monoclinic GaPN2 (P21) / hybrid DFT (HSE06) / ΔE_f -0.39 eV atom⁻¹